Computed values

a-TiO₂ slab with 4.1 surface OH per nm², reaction C5H13O3Si* + H* → C5H14O3Si at a full inhibitor layer of trimethoxy(propyl)silane (bound by Si(nPr)(OMe)3 + H* → SiC5H13O2* + CH4O; 2.0 per nm²), 1.46 nm² periodic slab model | optB88-vdW//r2SCAN+rVV10 (remark: r2SCAN+rVV10 missed its lab check on layers' densities and losses; one patch of a glass that a learned potential made) | barrier height: 0.80 eV | reaction energy to the adsorbed products: 0.76 eV | energy of reaction to the separated products: 2.69 eV | ΔE_des (gaseous product): 1.93 eV
tetragonal GeSi₃ (P4̄m2, tetragonal), Sr_Ge center, alloy with an ordered atomic arrangement | r2SCAN with HSE06 band edges (remark: a charge may not be stable; this method missed its lab check) | (-1/-2) level relative to the valence band maximum: 0.90 eV | (-1/-2) level's depth below the conduction band minimum: 0.03 eV
gas-phase dissociation SbH2(SiMe3) → SbH2 + SiMe3 | PBE0-D3(BJ)//ωB97X-D3(BJ) (remark: not checked against measurements) | bond dissociation energy at 0 K: 2.58 eV
CCHCHCHCC adsorbed on Mo/N-terminated β-Mo2N(001) | optB88-vdW//rev-vdW-DF2 (remark: the same calculation in rev-vdW-DF2 missed its lab check) | formation energy relative to CH₄(g) and H₂(g): 5.79 eV
cubic IrAl (Pm3̄m, cubic), freestanding (110) thin film (t = 1.06 nm), 5 monolayers | PBEsol on rescaled r2SCAN geometries (remark: not checked against measurements) | per-atom excess energy E_exc vs. bulk (0 K): 0.334 eV atom⁻¹ | excess energy normalized by the nominal surface area at 0 K: 2.12 J/m2
polar Pca2₁ phase of HfO₂ with 3.12 cat.% Ca and compensating vacancies on 1.56% of O sites, (111) film, biaxial strain ε = +3%, one quasi-random cation arrangement in a Hf₃₁CaO₆₃ cell | r2SCAN+rVV10 (remark: not checked against measurements) | a lattice parameter: 5.303 Å | b-axis lattice constant: 5.086 Å | lattice parameter c: 5.108 Å
m-hafnium dioxide, Co_Hf center, M_tot = 4 μ_B at q = -1, M_tot = 3 μ_B at q = -2 | r²SCAN | mass-weighted lattice relaxation ΔQ between the -1 and -2 charge states: 1.75 amu^½ Å | largest shift in atomic position between the relaxed -1 and -2 charge states: 0.12 Å
Ir (iridium), Ga_Ir–V_Ir complex, ground-state configuration along the migration path | r²SCAN (remark: the same calculation in PBEsol missed its lab check) | minimum principal component of the elastic dipole tensor (positive = expansive): -12.6 eV | intermediate principal elastic dipole component (sign convention: positive = expansive): -12.0 eV | highest principal component of the elastic dipole tensor, P_max (positive for expansion of the host): -11.1 eV